[transition-state theory on HSE06-D3(BJ)//r2SCAN+rVV10] hydroxylated α-cristobalite SiO2(101) with 4.9 single silanols per nm², etch step (*O)3Si(OH) + HF(g) + NH3(g) → (*O)3SiF + H2O(g) + NH3(g) (HF replacing OH, with NH3 as the proton's relay), 1.63 nm² cell (remark: r2SCAN+rVV10 missed its lab check on barriers; a higher saddle may lie on the way; other bonds change too; the products lie above the transition state; the saddle covers only a later part of the step): log10 of the first-order rate constant in s⁻¹ for reaction of the adsorbed reactant at 25 °C = -6.0, log10 of the first-order rate constant in s⁻¹ for reaction of the adsorbed reactant at 250 °C = 2.6, log10 of the first-order rate constant in s⁻¹ for reaction of the adsorbed reactant at 600 °C = 7.2